Calculated properties

Q: What does PBEsol ΔSCF on r2SCAN geometries give for magnesium on the boron site complexed with a vacant nitrogen site in c-BN (charge -2, atom: B with 1 N at 1.55 Å, 2 B at 1.86 to 1.87 Å and 1 Mg at 2.03 Å, 1.0 Å from the defect) (remark: such values missed their lab check, which had only other elements; the ground state's spin is unsure)?
A: The ΔBE(B 1s) vs. defect-free bulk is -2.84 eV.

Q: What does PBEsol ΔSCF on r2SCAN+rVV10 geometries give for a B atom (bonded to 3 F, and to O of the surface) of intact adsorbed BF3 on bare monoclinic HfO2(-111) (coverage 0.76 per nm²) (remark: not checked against measurements)?
A: The B 1s CLS relative to B coordinated to 3 F in an isolated BF3 molecule is -3.59 eV.